{"compound": "Nb₂SrBa₃O₉", "space_group": "P3̄m1", "system": "point defect C_O (6-fold site), 1 in 18", "method": "mTASK", "total spin moment per cell [μB]": 2.026, "largest local spin magnetic moment μ_spin [μB]": 0.791}
{"compound": "ordered AlP₀.₅As₀.₅", "space_group": "Pca2₁", "system": "point defect V_P×, 32-atom cell", "method": "TM", "total spin moment per cell [μB]": 0.956, "largest local spin magnetic moment μ_spin [μB]": 0.079}